DFT results

Crystal	Space group	Case	Functional	Result
orthorhombic Gd1 Ge2 Pd2	Fmmm	-	BEEF-vdW	density of electronic states g(E) within roughly 0.4 eV on either side of the Fermi level 0.851 states/eV per atom; spin polarization around the Fermi energy -40.71 %; maximum local spin moment 6.762 μB
tetragonal Mg1 Mn1 Rh2	P4/mmm	Cr incorporated on the Mn sublattice, 1 in 8	optB88-vdW	density of electronic states g(E) within roughly 0.4 eV on either side of the Fermi level 0.701 states/eV per atom; spin polarization around the Fermi energy -5.10 %; total magnetic moment per cell 0.814 μB; maximum local spin moment 3.431 μB